DFT-r2SCAN predicts that MnPb [P213] has a theoretical Eg of 0.00 eV.
DFT-HSE06 predicts that Zr2RuIn [P4/mmm] (at 8 GPa) has a theoretical Eg of 0.00 eV.
DFT-HSE06 predicts that tetragonal PbTiO₃ (+0.75% [110] uniaxial strain) has a theoretical Eg of 2.96 eV.
DFT (LDA) predicts that CdZn5SSe5 [Pm] has a theoretical Eg of 0.93 eV.